{"compound": "Hf(NH2)I2* → Hf(HI)(NH)I* on Hf/N-terminated HfN(100)", "method": "RPBE//rev-vdW-DF2", "remark": "this method puts whole depositions too far uphill; the program warned about an electronic state", "reaction energy for separately adsorbed reactants and products [eV]": 1.88}
{"compound": "adsorbed NH + adsorbed O → adsorbed OH + adsorbed N over Mo(110)", "method": "r²SCAN+rVV10//rev-vdW-DF2", "remark": "not checked against measurements", "reaction energy for separately adsorbed reactants and products [eV]": 0.92}
{"compound": "CH3C(CH3)OH* dissociation to CH3C(CH3)O* + H* at the (0001) surface of ruthenium", "method": "r²SCAN+rVV10//rev-vdW-DF2", "remark": "not checked against measurements", "reaction energy for separately adsorbed reactants and products [eV]": -0.57}
{"compound": "the reaction Ta(NH)F4* → Ta(HF)NF3* on N-terminated ε-TaN(10-11)", "method": "RPBE//rev-vdW-DF2", "remark": "this method puts whole depositions too far uphill", "reaction energy for separately adsorbed reactants and products [eV]": 0.88}
{"compound": "bare (110) face of tungsten", "system": "reaction SiMe3(NHSiMe3) → Si2C5H16N* + CH3* (SiMe3(NHSiMe3) = hexamethyldisilazane), 1.13 nm² cell", "method": "optB88-vdW//r²SCAN+rVV10", "remark": "not checked against measurements", "reaction energy to the adsorbed products relative to the separated reactants (annealed surface) [eV]": -1.63}
{"compound": "HCN* → CN* + H* on the Mo/N-terminated β-Mo2N(001) surface", "method": "r²SCAN+rVV10//rev-vdW-DF2", "remark": "not checked against measurements", "reaction energy for separately adsorbed reactants and products [eV]": -0.22}
{"compound": "process *cyclo-C5H5 → *CHCHCHCHCH on the Co(0001) facet", "method": "optB88-vdW//rev-vdW-DF2", "remark": "not checked against measurements", "reaction energy for separately adsorbed reactants and products [eV]": 0.36}
{"compound": "elementary step SiH2Cl* → SiHCl* + H* on the Ni-terminated (100) surface of δ-Ni2Si (axes b < a < c)", "method": "RPBE//rev-vdW-DF2", "remark": "not checked against measurements", "reaction energy for separately adsorbed reactants and products [eV]": 0.25}
{"compound": "SiBr2* dissociation into SiBr* and Br* on Si-terminated C54 TiSi2(111) with 17.6 Si adatoms per nm²", "system": "1.36 nm² cell", "method": "r²SCAN+rVV10//rev-vdW-DF2", "remark": "not checked against measurements; the surface itself rearranges; the layer rearranges into a lower form than its reference; the layer has a lower arrangement that the search missed; the search may have missed a lower arrangement of the layer", "reaction energy for separately adsorbed reactants and products [eV]": -0.34}
{"compound": "amorphous SiO2 with 4.1 OH per nm²", "system": "reaction O-H* + Ru(dmpd)2 → O-Ru(dmpd)* + Hdmpd (Ru(dmpd)2 = bis(2,4-dimethylpentadienyl)ruthenium) at a full inhibitor layer of bis(dimethylamino)dimethylsilane (bound by SiMe2(NMe2)2 + H* → SiC4H12N* + C2H7N; 2.1 per nm²), 1.45 nm² cell", "method": "r²SCAN+rVV10", "remark": "not checked against measurements; one patch of a glass that a learned potential made; the separated products may be too high; the slab has a lower form", "reaction energy from the separated reactants to the separated products [eV]": 1.63}
{"compound": "CH2NH2(a) → CH2NH(a) + H(a) on the Si-terminated (112) face of the tetragonal polymorph of WSi2", "method": "rev-vdW-DF2", "remark": "not checked against measurements", "reaction energy for separately adsorbed reactants and products [eV]": -0.30}
{"compound": "step SiH4* + Cl* → SiH3* + HCl* on NiSi2(111) with Si termination", "method": "optB88-vdW//rev-vdW-DF2", "remark": "not checked against measurements", "reaction energy for separately adsorbed reactants and products [eV]": 0.73}
{"compound": "C2H5* dissociation to CH3CH* + H* at the (111) surface of iridium", "method": "optB88-vdW//rev-vdW-DF2", "remark": "not checked against measurements", "reaction energy for separately adsorbed reactants and products [eV]": -0.07}
{"compound": "clean TiN(100) surface", "system": "reaction Hf(MeCp)2Me(OMe) → Hf(MeCp)2(OMe)* + Me* (Hf(MeCp)2Me(OMe) = methoxo(methyl)bis(methylcyclopentadienyl)hafnium), 1.16 nm² cell", "method": "optB88-vdW//r²SCAN+rVV10", "remark": "not checked against measurements", "reaction energy to the adsorbed products, relative to the separated reactants [eV]": -1.55}
{"compound": "non-crystalline Si3N4 with 4.3 surface NH2 and 4.3 surface NH per square nanometer", "system": "reaction [C5H7O2]* + TiCl4 → Cl* + [C5H7O2]TiCl3 at a full inhibitor layer of acetylacetone (enol) (bound by Hacac + NH2* → C5H7O2* + NH3; 3.4 per nm²), 1.16 nm² cell", "method": "r²SCAN+rVV10", "remark": "not checked against measurements; its edge-sharing tetrahedra may be unusually reactive; one patch of a glass that a learned potential made; the slab has a lower form", "reaction energy to the adsorbed products, relative to the separated reactants [eV]": -1.24, "reaction energy from the separated reactants to the separated products [eV]": -0.28}
{"compound": "SiHF3(a) → SiF3(a) + H(a) on the Si-terminated (112) face of the tetragonal polymorph of MoSi2", "method": "optB88-vdW//rev-vdW-DF2", "remark": "not checked against measurements", "reaction energy for separately adsorbed reactants and products [eV]": -1.00}
{"compound": "silicon (100) surface in the 2×1 reconstruction with one fluorine atom at each end of every dimer", "system": "etch step (*Si)2(*SiF)SiF + HF(g) → (*Si)(*SiF)SiF2 + *SiH (HF breaking the Si-Si back bond; doped with P; P in place of a subsurface Si, two bonds from the site), 1.18 nm² cell", "method": "HSE06-D3(BJ)//r²SCAN+rVV10", "remark": "not checked against measurements; a state is metallic, and so sensitive to the k-mesh; for very heavy doping, and the dopant's effect is uncertain by about 0.1 eV; its electronic state is in doubt", "reaction energy from separated reactants to product [eV]": -0.39}
{"compound": "GaN(0001) with co-adsorbed H on surrounding sites", "system": "reaction NH2* + H* → NH3(g) (recombinative desorption) at two neighbouring top atoms (In-NH2 and Ga-H), H on three top atoms in four, 1.05 nm² cell", "method": "RPBE//r²SCAN+rVV10", "remark": "not checked against measurements; the surface rearranged as it relaxed", "net reaction energy to the desorbed, separated products [eV]": 1.14, "reaction energy to the adsorbed products, before desorption [eV]": 0.04, "energy of desorption of the gaseous product [eV]": 1.10}
{"compound": "reaction Ru(Me-amd)2(CO)2* → Ru(CH3NC(CH3)NCH2)(Me-amd)(CO)2* + H* on Ru/Si-terminated CsCl-type RuSi(110)", "system": "Me-amd: N,N'-dimethylacetamidinate", "method": "r²SCAN+rVV10//rev-vdW-DF2", "remark": "this method puts whole depositions too far uphill", "reaction energy for separately adsorbed reactants and products [eV]": -1.85}
{"compound": "glassy HfAl2O5", "system": "reaction Al-O + HF → Al-F + H-O of one molecule with one Al-O bond, at one 1.82 Å bond picked as typical, with the attacked Al bonded to 5 O, and the leaving O to 3 Al at angles of 98° and 132° to the bond", "method": "rev-vdW-DF2 on r²SCAN+rVV10 geometries", "remark": "the same calculation in r2SCAN+rVV10 missed its lab check on reaction energies; a learned potential made the glass; other bonds change too; the search is unsure in glasses with a metal; the molecule splits at another bond first; the attacked bond doesn't fully break", "product-state energy with the free molecule plus empty glass as the zero of energy (negative = more stable) [eV]": -0.04}
{"compound": "a-Si:H with 10 at.% H (H12Si108 model)", "system": "reaction Si-Si + HF → Si-F + H-Si of one molecule with one Si-Si bond, at one 2.37 Å bond picked as typical, with the attacked Si bonded to 4 Si, and the leaving Si to 4 Si at angles of 90°, 96° and 116° to the bond", "method": "PBE0-D3(BJ) on r²SCAN+rVV10 geometries", "remark": "the same calculation in r2SCAN+rVV10 missed its lab check on reaction energies; a learned potential made the glass; some cells of the glass have a lower form", "product-state energy with the free molecule plus empty glass as the zero of energy (negative = more stable) [eV]": -0.39}
{"compound": "the reaction Si3H8* + Cl* → SiH3SiH2SiH2* + HCl* on Ni/Si-terminated NiSi(010) (axes b < a < c)", "method": "r²SCAN+rVV10//rev-vdW-DF2", "remark": "not checked against measurements; an adsorbate has partly split", "reaction energy for separately adsorbed reactants and products [eV]": 1.08}
{"compound": "hydroxylated anatase TiO2(001) with 4.7×10¹⁴ cm⁻² terminal OH groups", "system": "reaction O-H* + Hf(NMe2)4 → O-Hf(NMe2)3* + HNMe2 (first ligand exchange), 1.28 nm² cell", "method": "RPBE//r²SCAN+rVV10", "remark": "not checked against measurements", "reaction energy from separated reactants to separated products [eV]": -0.71, "E(adsorbed products) − E(separated reactants), before desorption [eV]": -0.11, "energy of desorption of the gaseous product [eV]": -0.60}
{"compound": "a-HfO2 with an OH site density of 6.7 sites/nm²", "system": "reaction BCl3 → BCl2* + Cl*, 1.19 nm² cell", "method": "ωB97M-V//r²SCAN+rVV10", "remark": "not checked against measurements; one patch of a glass that a learned potential made; other bonds change too", "reaction energy to the adsorbed products, relative to the separated reactants [eV]": -2.19}